Computed values

Compound  Space group  Case  Theory  Remark  Result  observed
ordered Zr$_{0.25}$Ti$_{0.75}$Fe  #123  -  HSEsol  doubtful  DOS near E$_{F}$ (about ±0.4 eV) 0.161 states/eV per atom  -
Mo$_{3}$TiTe$_{8}$  #25  Bi$_{\mathrm{Te}}$ defect (site 3 of 4), 1 in 16  MVS  -  DOS near E$_{F}$ (about ±0.4 eV) 0.361 states/eV per atom  -
Zn$_{8}$RuMg$_{3}$  #156  V$_{\mathrm{Zn}}^{0}$ defect (site 1 of 4), 36-atom cell  vdW-DF-cx  -  DOS near E$_{F}$ (about ±0.4 eV) 0.282 states/eV per atom  -
AlAuSc  #190  Al$_{\mathrm{Sc}}^{0}$ defect, 36-atom cell  HSE06  -  DOS near E$_{F}$ (about ±0.4 eV) 0.331 states/eV per atom  -
Ga$_{2}$Ni$_{9}$Mo  #123  Ga$_{\mathrm{Mo}}^{0}$ defect, 48-atom cell  vdW-DF3-opt2  -  DOS near E$_{F}$ (about ±0.4 eV) 0.811 states/eV per atom  -
TiHfGe  #69  -  r2SCAN  -  DOS near E$_{F}$ (about ±0.4 eV) 0.840 states/eV per atom  -
ordered YAs$_{0.75}$Sb$_{0.25}$  #65  V$_{\mathrm{Y}}^{0}$ defect (next to 5 As and 1 Sb), 32-atom cell  r2SCAN+SOC  -  DOS near E$_{F}$ (about ±0.4 eV) 0.288 states/eV per atom  -
Ga$_{9}$ZrSc$_{2}$  #123  -  SG4  -  DOS near E$_{F}$ (about ±0.4 eV) 0.361 states/eV per atom  -
Ga$_{3}$PdSc$_{4}$  #25  Sc$_{\mathrm{Ga}}^{0}$ defect (site 2 of 3), 32-atom cell  r2SCAN  -  DOS near E$_{F}$ (about ±0.4 eV) 0.757 states/eV per atom  -
B20 NiSi  #198  Pb$_{\mathrm{Ni}}$ defect, 25% Pb  PBEsol  -  DOS near E$_{F}$ (about ±0.4 eV) 0.499 states/eV per atom  -
Ni2Al  Pnma  -  vdW-DF2  -  DOS near E$_{F}$ (about ±0.4 eV) 0.596 states/eV per atom  -
Ni$_{2}$Pt$_{2}$TiHf$_{2}$As$_{4}$  #6  Cu$_{\mathrm{Ni}}$ defect (9-fold site), 1 in 6  r2SCAN  -  DOS near E$_{F}$ (about ±0.4 eV) 0.338 states/eV per atom  -
La2YRh4Sb3  P-4m2  neutral Y-on-Rh antisite (site 2 of 3), 30-atom cell  SG4  -  DOS near E$_{F}$ (about ±0.4 eV) 0.619 states/eV per atom  -
Mo$_{5}$Ta$_{3}$  #107  V$_{\mathrm{Mo}}^{0}$ defect (site 4 of 4), 32-atom cell  r2SCAN  -  DOS near E$_{F}$ (about ±0.4 eV) 0.636 states/eV per atom  -
Ti5Sn3  P63/mcm  As substituting for Sn, 8.33% As  HSE06  -  DOS near E$_{F}$ (about ±0.4 eV) 0.527 states/eV per atom  -
Ir$_{2}$Fe  #11  V$_{\mathrm{Ir}}^{0}$ defect (next to 6 Fe and 6 Ir), 24-atom cell  PBEsol  -  DOS near E$_{F}$ (about ±0.4 eV) 1.094 states/eV per atom; degree of spin polarisation around E$_{F}$ -1.77 %; total spin magnetic moment of the cell 0.762 μB; highest spin magnetic moment among all atomic sites 2.469 μB  -
β-PbLi  #221  -  vdW-DF  -  DOS near E$_{F}$ (about ±0.4 eV) 0.376 states/eV per atom  -
La8Al2Sb2SeS3  C2/m  -  HSE12s  -  DOS near E$_{F}$ (about ±0.4 eV) 0.401 states/eV per atom  -
USb$_{2}$  #129  -  rVV10  -  DOS near E$_{F}$ (about ±0.4 eV) 1.930 states/eV per atom; highest spin magnetic moment among all atomic sites 1.782 μB  ordered moment = 1.9 μB (ZrSiS type, for U)
La4PdZn  P4/mcc  Au substituting for Pd, 1 in 4  PBEsol  -  DOS near E$_{F}$ (about ±0.4 eV) 1.351 states/eV per atom  -
Ga$_{2}$Ti$_{6}$C  #225  -  rev-vdW-DF2  -  DOS near E$_{F}$ (about ±0.4 eV) 1.087 states/eV per atom; degree of spin polarisation around E$_{F}$ -2.22 %; highest spin magnetic moment among all atomic sites 0.255 μB  -
BaSi$_{2}$  #12  Ga$_{\mathrm{Si}}$ defect (site 2 of 2), 1 in 16  HISS  doubtful: the average over energy may be far from the value at the Fermi level itself, and can even change the other way  DOS near E$_{F}$ (about ±0.4 eV) 0.262 states/eV per atom  -
Pd$_{5}$Pt$_{4}$Ge$_{4}$  #2  -  PBEsol  -  DOS near E$_{F}$ (about ±0.4 eV) 0.344 states/eV per atom  -
PtNb$_{2}$Si$_{2}$  #127  Si$_{\mathrm{Pt}}^{0}$ defect, 30-atom cell  r2SCAN+rVV10  -  DOS near E$_{F}$ (about ±0.4 eV) 0.517 states/eV per atom  -